First-principles data

cubic Mo in Im3̄m, uniaxial strain ⊥ (111), zero transverse strain by r2SCAN → bond length d of the most stretched Mo–Mo pair at a tensile strain of 0% 2.729 Å, bond length d of the most stretched Mo–Mo pair at a tensile strain of 1.2% 2.762 Å, bond length d of the most stretched Mo–Mo pair at a tensile strain of 3% 2.811 Å, bond length d of the most stretched Mo–Mo pair at a tensile strain of 6% 2.893 Å, bond length d of the most stretched Mo–Mo pair at a tensile strain of 9% 2.975 Å, bond length d of the most stretched Mo–Mo pair at a tensile strain of 12% 3.057 Å